Simulation summary

Fe₃Co₃Ge₂ in Pn-3m, #224 / DFT-r2SCAN / cell volume per atom 11 Å³/atom
NaVCl3 in Cmcm / r²SCAN+U+rVV10 / cell volume per atom 24 Å³/atom